Rb2Li2MgZnSe4 (C222) by optB86b-vdW => formation energy referenced to the I-4m2 phases of RbLiZnSe2 and RbLiMgSe2 3.541 meV/atom